At the DFT (r2SCAN) level, Pd$_{5}$Se (C2/m, no. 12) shows a plasma frequency of 4.06 eV, a rms Fermi velocity of 3.45 ×10⁵ m/s, a resistivity times mean free path of 11.8 ×10⁻¹⁶ Ω m², a lowest plasma frequency of 3.53 eV, a highest plasma frequency of 4.40 eV and a resistivity times mean free path along best axis of 10.1 ×10⁻¹⁶ Ω m².
According to DFT (r2SCAN), SmAg2In (Fm-3m) has a plasma frequency of 4.67 eV, a rms Fermi velocity of 7.31 ×10⁵ m/s and a resistivity times mean free path of 17.2 ×10⁻¹⁶ Ω m².
According to r2SCAN+U, Ti10O13 (C2/m) has a plasma frequency of 2.06 eV, a rms Fermi velocity of 4.55 ×10⁵ m/s, a resistivity times mean free path of 54.2 ×10⁻¹⁶ Ω m², a lowest plasma frequency of 0.06 eV, a highest plasma frequency of 3.31 eV and a resistivity times mean free path along best axis of 22.3 ×10⁻¹⁶ Ω m².
According to r2SCAN+U, Ba3CuFe2O9 (C2/m) has a plasma frequency of 2.49 eV, a rms Fermi velocity of 2.97 ×10⁵ m/s, a resistivity times mean free path of 29.8 ×10⁻¹⁶ Ω m², a lowest plasma frequency of 1.09 eV, a highest plasma frequency of 3.02 eV and a resistivity times mean free path along best axis of 22.1 ×10⁻¹⁶ Ω m².